Simulation summary

TASK gives an O vacancy near the interface of amorphous HfO2 on one-layer WS2 (z = 4.2 Å into a-HfO2 (z = 0 at interface 1), bonding neighbors: 3 Hf) (remark: one site in one model; shallow levels aren't counted; a lower structure may be missing) a most stable charge state from VBM to CBM of ML WS2 of 2 e.